First-principles data

crystal, space group, system, method, remark, result
Mn-Fe compound MnFe, Pm-3m, -, DFT (PBEsol), -, density of states within about 0.2 eV of the Fermi level 1.137 states/eV per atom; mean Fermi velocity 3.124 10⁵ m/s; spin polarisation near the Fermi level 50.54 %; largest spin moment on one atom 1.622 μB
SrCu, R-3m, +0.75% biaxial strain in the (0001) plane, DFT (r2SCAN), -, "density of states within about 0.2 eV of the Fermi level 0.541 states/eV per atom; mean Fermi velocity 5.209 10⁵ m/s; energy relative to the unstrained cell 0.718 meV/atom; mean in-plane stress, positive in tension 0.534 GPa"
krypton, P6₃/mmc, -, r2SCAN+D3(BJ), doubtful: two programs disagree under rev-vdW-DF2, volume 44.7 Å³ per atom
Ga₄BP₅, R3m, -, PET-OMAD-S (machine-learned potential), -, energy of formation -0.26 eV per atom
Hf3Ti3Ni4Zn2, I4mm, I4mm order with 78% unlike pairs, DFT (PBEsol), -, density of states within about 0.4 eV of the Fermi level 1.139 states/eV per atom; energy relative to the I4/mmm order with 100% unlike pairs 2.637 meV/atom
Nb-Ru compound NbRu₃, I4/mmm, -2.4% uniaxial strain along [001], DFT (r2SCAN), -, lattice constant a 3.895 Å; lattice constant c 7.644 Å; density 11.35 g/cm³; mean distance to the nearest neighbour 2.728 Å; shortest distance from Nb to its first shell of neighbours 2.728 Å; longest distance from Nb to its first shell of neighbours 2.754 Å
NbCu2CoAl2, Pmma, -1% uniaxial strain along [010], hybrid DFT (HSE06), -, theoretical band gap 0.00 eV
C5H12N2S, P21/c, at 2 GPa, MACE-MPA-0+D3(BJ) (machine-learned potential), -, lowest optical phonon at the zone centre (negative if imaginary) 30.80 cm⁻¹